Calculated properties

Within DFT-r2SCAN, ZrP2 (Pnma) (r2SCAN structure, axes b < a < c) is found to have a ballistic conductance per area (across the (001) plane) of 0.0874 ×10¹⁵ S/m², a ballistic conductance per area (across the (100) plane) of 0.171 ×10¹⁵ S/m², a ballistic conductance per area (across the (010) plane) of 0.141 ×10¹⁵ S/m², a ballistic conductance per area (across the (110) plane) of 0.152 ×10¹⁵ S/m², a ballistic conductance per area (across the (101) plane) of 0.151 ×10¹⁵ S/m² and a ballistic conductance per area (across the (011) plane) of 0.138 ×10¹⁵ S/m².